Compound & Symmetry & Method & Remark & Result \\
\hline
Sr$_3$Ge$_2$ & #127 & r2SCAN & the magnetic order is undecided & total magnetic moment per atom 0.1 Bohr magnetons per atom \\
monoclinic gadolinium(III) oxide (401) & #12 & r2SCAN & - & surface energy γ 1.0 J/m² \\
AgAlSnSe$_4$ (110) & #82 & r2SCAN & - & surface energy γ 0.5 J/m² \\
UTaC$_2$ (20-21) & #194 & r2SCAN & - & surface energy γ 2.3 J/m² \\